Calculations on orthorhombic Cd<sub>2</sub>O<sub>4</sub>Pb in Pbam, No. 55 with r²SCAN yield a calculated band gap of 0.29 eV. Measurements on Cd2O4Pb (amorphous) find an optical gap of 1.8 eV. Calculations on orthorhombic Hf<sub>2</sub>LaO<sub>6</sub>Rb in Pmc2<sub>1</sub>, No. 26 with HSE06 yield a calculated band gap of 5.40 eV. With G0W0 with spin-orbit coupling, we obtain for trigonal Cs<sub>2</sub>F<sub>6</sub>Sn in P-3m1, No. 164 a calculated band gap of 10.24 eV. With r²SCAN, we obtain for MoMn4B2P in I4/mcm a calculated band gap of 0.00 eV.